DFT results

r2SCAN meta-GGA gives SiGe (F-43m) with 6.25% of the Si atoms replaced by Ga (1.5×10²¹ cm⁻³) (neutral dopants arranged periodically in an ordered alloy, fixed undoped r2SCAN cell, without spin-orbit interaction) (remark: the same calculation in HSE06 missed its lab check) a plasma effective mass of holes (undoped host, rigid bands, same carrier density) of 0.347 m_0 and an unscreened plasma frequency ħω_p (rigid-band model of the undoped host, same hole density) of 2.41 eV.

TASK on r²SCAN geometries gives 4H-SiC (space group P6₃mc) with 0.781% of the Si atoms replaced by Al (3.8×10²⁰ cm⁻³) (neutral dopants periodically arranged on hexagonal sites (4 C neighbors, symmetry 3m), undoped lattice constants from r2SCAN, SOC omitted) (remark: the same calculation in HSE06 missed its lab check; another form is close in energy, and other methods may prefer it) a plasma effective mass of holes (undoped host, rigid bands, same carrier density) of 1.13 m_0 and an unscreened plasma frequency ħω_p (rigid-band model of the undoped host, same hole density) of 0.678 eV.

LAK on r²SCAN geometries gives SiGe (F-43m) with 6.25% of the Ge atoms replaced by Tl (1.5×10²¹ cm⁻³) (neutral dopants arranged periodically in an ordered alloy, fixed undoped r2SCAN cell, without spin-orbit interaction) (remark: the same calculation in HSE06 missed its lab check) a plasma effective mass of holes (undoped host, rigid bands, same carrier density) of 0.363 m_0 and an unscreened plasma frequency ħω_p (rigid-band model of the undoped host, same hole density) of 2.36 eV.

r2SCAN meta-GGA predicts that heavily tellurium-doped Si3Ge (P-4m2) with 12.5% germanium-site substitution (1.5×10²¹ cm⁻³) (neutral dopants arranged periodically in an ordered alloy, fixed undoped r2SCAN cell, without spin-orbit interaction) (remark: the same calculation in HSE06 missed its lab check; the sampled k-points may miss some valleys) has a m*_opt (undoped host + jellium, same electron concentration) of 0.449 m_0 and an unscreened Drude plasma energy with the dopants replaced by jellium at the same free-electron density of 3.04 eV.

TASK on r²SCAN geometries gives SiGe (F-43m) with P on 3.12% of the Ge sites (7.3×10²⁰ cm⁻³) (ordered alloy, periodic array of neutral dopants, at the undoped r2SCAN lattice, no spin-orbit coupling) (remark: the same calculation in HSE06 missed its lab check) an optical effective mass m*_opt from rigidly filling the undoped host's conduction band with as many electrons of 0.353 m_0 and an unscreened plasma energy of the undoped host in the rigid-band approximation at the same electron concentration of 1.69 eV.

LAK on r²SCAN geometries predicts that P-4m2 Si3Ge with 7.5×10²⁰ Sb atoms/cm³ occupying 6.25% of the Ge positions (neutral dopants arranged periodically in an ordered alloy, fixed undoped r2SCAN cell, without spin-orbit interaction) (remark: the same calculation in HSE06 missed its lab check) has an optical effective mass m*_opt from rigidly filling the undoped host's conduction band with as many electrons of 0.456 m_0 and an unscreened plasma energy of the undoped host in the rigid-band approximation at the same electron concentration of 1.51 eV.

HSE06 on r²SCAN geometries predicts that 4H-SiC (P63mc) with P on 2.78% of the Si sites (1.3×10²¹ cm⁻³) (periodic array of neutral dopants, site beside 4 C (quasi-cubic), at the undoped r2SCAN lattice, site symmetry 3m, no spin-orbit coupling) (remark: this method missed its lab check; another form is close in energy, and other methods may prefer it) has an optical effective mass m*_opt from rigidly filling the undoped host's conduction band with as many electrons of 0.433 m_0 and an unscreened plasma energy of the undoped host in the rigid-band approximation at the same electron concentration of 2.07 eV.

r2SCAN meta-GGA predicts that Si (Fd-3m) with Ga on 1.85% of the Si sites (9.2×10²⁰ cm⁻³) (periodic array of neutral dopants, at the undoped r2SCAN lattice, no spin-orbit coupling) (remark: the same calculation in HSE06 missed its lab check) has a plasma effective mass of holes (undoped host, rigid bands, same carrier density) of 0.372 m_0 and an unscreened plasma frequency ħω_p (rigid-band model of the undoped host, same hole density) of 1.85 eV.

r2SCAN meta-GGA predicts that Si3Ge (P-4m2) with As on 1.56% of the Ge sites (1.9×10²⁰ cm⁻³) (ordered alloy, periodic array of neutral dopants, at the undoped r2SCAN lattice, no spin-orbit coupling) (remark: the same calculation in HSE06 missed its lab check) has an optical effective mass m*_opt from rigidly filling the undoped host's conduction band with as many electrons of 0.450 m_0 and an unscreened plasma energy of the undoped host in the rigid-band approximation at the same electron concentration of 0.759 eV.

HSE06 on r²SCAN+rVV10 geometries gives 2H-WS2 (P63/mmc) with V on 4.17% of the W sites (7.7×10²⁰ cm⁻³) (bulk layered crystal, periodic array of neutral dopants, at the undoped r2SCAN+rVV10 lattice, no spin-orbit coupling) (remark: this method missed its lab check) a plasma effective mass of holes (undoped host, rigid bands, same carrier density) of 0.740 m_0 and an unscreened plasma frequency ħω_p (rigid-band model of the undoped host, same hole density) of 1.19 eV.

r2SCAN meta-GGA predicts that Si3Ge (P-4m2) with As on 2.08% of the Ge sites (2.5×10²⁰ cm⁻³) (ordered alloy, periodic array of neutral dopants, at the undoped r2SCAN lattice, no spin-orbit coupling) (remark: the same calculation in HSE06 missed its lab check) has an optical effective mass m*_opt from rigidly filling the undoped host's conduction band with as many electrons of 0.435 m_0 and an unscreened plasma energy of the undoped host in the rigid-band approximation at the same electron concentration of 0.892 eV.

HSE06 on r²SCAN geometries gives SiGe (F-43m) with P replacing 3.12% of the Si atoms (7.3×10²⁰ cm⁻³) (neutral dopants arranged periodically in an ordered alloy, fixed undoped r2SCAN cell, without spin-orbit interaction) (remark: this method missed its lab check) an optical effective mass m*_opt from rigidly filling the undoped host's conduction band with as many electrons of 0.361 m_0 and an unscreened plasma energy of the undoped host in the rigid-band approximation at the same electron concentration of 1.67 eV.

LAK on r²SCAN+rVV10 geometries gives V-doped 2H-MoSe2 (P63/mmc, 12.5% of Mo sites substituted, 2.0×10²¹ cm⁻³) (periodically doped bulk layered solid, neutral dopants, cell held at the pristine r2SCAN+rVV10 size and shape, no spin-orbit interaction) (remark: the same calculation in HSE06 missed its lab check; the sampled k-points may miss some valleys) a hole effective mass from the plasma frequency (undoped host in jellium, same p) of 1.07 m_0 and an unscreened plasma energy E_p of the host crystal with the same hole density compensated by jellium instead of dopant ions of 1.61 eV.

r2SCAN meta-GGA predicts that antimony-doped 3C-SiC (F-43m) with [Sb_C] = 4.5×10²⁰ cm⁻³ (0.926% of that sublattice) (without spin-orbit coupling, periodic arrangement of neutral dopant atoms, undoped bulk r2SCAN cell dimensions) (remark: the same calculation in HSE06 missed its lab check) has an optical effective mass m*_opt from rigidly filling the undoped host's conduction band with as many electrons of 0.327 m_0 and an unscreened plasma energy of the undoped host in the rigid-band approximation at the same electron concentration of 1.38 eV.